Computed values

compound & space group & functional & result & experimental value \\
\hline
orthorhombic AgCa2SbSe4 & Cmmm & r2SCAN+rVV10 & formation energy -1.26 eV/atom & - \\
ScZrPd & I4mm & r2SCAN & formation energy -0.49 eV/atom & - \\
orthorhombic lithium beryllium phosphate & Pna21 & G0W0 from r2SCAN & computed excess of the least direct gap over the band gap by G0W0, before the exciton 0.08 eV & - \\
orthorhombic manganese silicon nitride & Pna21 & r2SCAN & density 4.31 g/cm³; energy above competing phases -48 meV/atom; cohesive energy 5.41 eV/atom & density = 4.22 g/cm³ (β-NaFeO2 type, directly measured, not X-ray) \\